Calculated properties

[r2SCAN with HSE06 band edges] α-TeO2, Ba_Te defect (remark: a further charge may be stable): highest stable charge state = 0.00 e, lowest stable defect charge state = -2 e
[DD-RSH-CAM] ordered Sc0.125Al0.875N (Cm), Mn_Sc defect, ordered alloy (remark: the carriers may be the host's own; a charge may not be stable; this method missed its lab check): highest stable charge state = 3 e
[r2SCAN with HSE06 band edges] ordered Ga0.875Al0.125As (F-43m), Zr_Al defect, ordered alloy (remark: a further charge may be stable; this method missed its lab check): highest stable charge state = 1 e, lowest stable defect charge state = 0.00 e
[HSE06] paraguanajuatite (Bi2Se3), K_Bi defect (remark: a further charge may be stable; this method missed its lab check): highest stable charge state = 0.00 e, lowest stable defect charge state = -2 e
[r2SCAN with HSE06 band edges] Dy2O3 (Ia-3), Ce_Dy defect, lattice site of multiplicity 8 and Wyckoff letter a, bonded to 6 O, bond lengths averaging 2.28 Å (remark: not checked against measurements): highest stable charge state = 1 e
[HSE06] ferroelectric LiTaO3, Pd_Li defect (remark: a further charge may be stable): highest stable charge state = 3 e, lowest stable defect charge state = -1 e
[r2SCAN with HSE06 band edges] sellaite (MgF2), Ni_i defect (remark: a lower state may be missing; a further charge may be stable): highest stable charge state = 2 e
[DD-RSH-CAM] MgZnO2 (Pmc21), interstitial Cl, an ordered alloy (remark: a lower state may be missing; a further charge may be stable; the guest may have taken a host atom's site; this method missed its lab check): highest stable charge state = 1 e, lowest stable defect charge state = -1 e
[r2SCAN+rVV10 with HSE06 band edges] rock-salt PbSe (Fm-3m), Zr on Pb's site (remark: a further charge may be stable; this method missed its lab check): highest stable charge state = 2 e, lowest stable defect charge state = 0.00 e
[DD-RSH-CAM] 2H-MoTe2 (P6_3/mmc), N_i defect (remark: a lower state may be missing; this method missed its lab check): highest stable charge state = 1 e, lowest stable defect charge state = -1 e
[DD-RSH-CAM] rhombohedral BaTiO3 (R3m), Na on Ti's site (remark: a further charge may be stable): highest stable charge state = 1 e, lowest stable defect charge state = -3 e
[DD-RSH-CAM] ordered Mg0.125Zn0.875Se (F-43m), P_Mg defect, ordered alloy: highest stable charge state = 3 e, lowest stable defect charge state = -1 e
[HSE06] InSb, Pb_In defect (remark: this method missed its lab check): highest stable charge state = 1 e, lowest stable defect charge state = 0.00 e
[DD-RSH-CAM] tellurobismuthite (Bi2Te3), Sr_Bi defect (remark: this method missed its lab check): highest stable charge state = 0.00 e, lowest stable defect charge state = -1 e
[DD-RSH-CAM] ordered AlSb0.5As0.5 (P-4m2), Zn_Al defect, ordered alloy (remark: a further charge may be stable; this method missed its lab check): highest stable charge state = 0.00 e, lowest stable defect charge state = -1 e
[HSE06] rhombohedral MoS2, Br_S defect, lattice site of multiplicity 3 and Wyckoff letter a, bonded to 3 Mo, bond lengths averaging 2.40 Å (remark: this method missed its lab check): highest stable charge state = 1 e